{"formula": "amorphous In-Ga-Zn oxide (In:Ga:Zn = 2:1:1)", "case": "In atom (bonded to 7 O; 3.72 Å from the defect) at an O vacancy holding one H (charge -1; as H on metal; the missing O was bonded to 1 In and 2 Ga; nearest metals Ga at 1.9 Å, Ga at 2.0 Å, In at 2.3 Å, In at 3.0 Å and Zn at 3.5 Å)", "xc": "LAK on r2SCAN geometries", "remark": "such values missed their lab check, which had only other elements; a learned potential made the glass; it may ionize in a larger cell; metals trap two of the electrons, and in HSE06 such forms are almost never as stable as charge +1", "quadrupole coupling C_Q of ¹¹⁵In [MHz]": -265}
{"formula": "Mo (molybdenum)", "sg": "Im-3m, #229", "case": "periodically ordered alloy containing 1 Ca_Mo per 16 Mo lattice sites, charge-neutral Mo15Ca cell with Pm-3m symmetry, uniaxial tensile loading along [100], all other stress components relaxed to zero", "xc": "PBEsol", "remark": "not checked against measurements; earlier instabilities weren't tested", "ideal tensile strength (first peak of the true stress) [GPa]": 25.0, "engineering tensile strain at the peak stress [%]": 12.5, "change in the ideal tensile strength from the pure host's [%]": -17.0}
{"formula": "Si–Ge bond cleavage in Si(OH)3-Ge(SiH3)3 (a cluster model of SiGe) by F⁻ in aqueous solution", "case": "1 M etchant, 3 more waters treated explicitly, associative channel", "xc": "ωB97M-V/SMD//B3LYP-D4", "remark": "this method missed its lab check", "electronic energy of the reactant complex relative to the separated reactants [kJ/mol]": -61.0, "electronic energy of the first transition state relative to the separated reactants (Si-F forms) [kJ/mol]": -45.3, "electronic energy of the first intermediate relative to the separated reactants (adduct) [kJ/mol]": -63.7, "electronic energy of the second transition state relative to the separated reactants (Si-Ge breaks) [kJ/mol]": -59.9, "electronic energy of the second intermediate relative to the separated reactants (with the bond broken and a new group on the center) [kJ/mol]": -101.5, "electronic energy of the third transition state relative to the separated reactants (H transfer) [kJ/mol]": -62.3}
{"formula": "gaseous AlI2", "case": "name: aluminium diiodide", "xc": "binary-encounter-Bethe (BEB) theory on G0W0 levels//ωB97X-D3(BJ)", "remark": "this method missed its lab check", "peak total electron-impact ionization cross section [Å²]": 14.8}